First-principles data

formula; case; theory; remark; upper bound of the ALD temperature window, 50–400 °C scan [°C]
thermal atomic layer deposition of ruthenium on Ru(0001) with (ethylbenzene)(1,3-butadiene)ruthenium (EBBDRu) followed by O2 and then CH3OH; doses: 10 Pa for 2 s then 100 Pa for 10 s then 100 Pa for 10 s, with 5 s purges, PhEt: ethylbenzene; a mean-field microkinetic model on r2SCAN+rVV10//rev-vdW-DF2 (worse than guessing on published processes); "this model missed its lab check; the precursor already loosens a ligand as it lands; the model has no sink for the precursor's carbon, so any that stays limits growth; no sign that the precursor is stable"; 400
rhodium thermal ALD on Rh(111), metal precursor [RhCl(CO)2]2, second reactant NH3, third reactant H2; doses: 10 Pa for 2 s then 100 Pa for 10 s then 100 Pa for 10 s, with 5 s purges; a mean-field microkinetic model on RPBE//rev-vdW-DF2 (worse than guessing on published processes); "this model missed its lab check; the model has no sink for the precursor's carbon, so any that stays limits growth; no sign that the precursor is stable"; 175
Ir(cod)Cp/purge/H2/purge cycle for thermal ALD of Ir on Ir(111); doses: 10 Pa for 2 s then 100 Pa for 10 s, with 5 s purges, cod: 1,5-cyclooctadiene; a mean-field microkinetic model on r2SCAN+rVV10//rev-vdW-DF2 (worse than guessing on published processes); "this model missed its lab check; the model has no sink for the precursor's carbon, so any that stays limits growth; no sign that the precursor is stable"; 400
Mo(allyl)Cp(CO)2/O3/H2 thermal ALD process for Mo on Mo(321); doses: 10 Pa for 2 s then 100 Pa for 10 s then 100 Pa for 10 s, with 5 s purges; a mean-field microkinetic model on r2SCAN+rVV10//rev-vdW-DF2 (worse than guessing on published processes); "this model missed its lab check; every site acts as a step edge in the model; the precursor already loosens a ligand as it lands; the model has no sink for the precursor's carbon, so any that stays limits growth; no sign that the precursor is stable; saturation is unsure, as dense layers rebuild the surface"; 400